Calculations on the first transition state in the aqueous cleavage of the Si-P bond of SiH2(OH)-PH2 (a cluster model of phosphorus-doped silicon) by F⁻ (3 further explicit waters, etchant at 1 mol/L, associative path; at this point: Si-F forms) with ωB97M-V/SMD//B3LYP-D4 yield a bond order (Wiberg) of the Si–P linkage to the departing fragment of 0.93, a net atomic charge of the silicon centre from intrinsic atomic orbitals of 1.03 e, an IAO atomic charge on the departing P atom of -0.20 e and a Wiberg index of the developing Si···F bond of 0.18.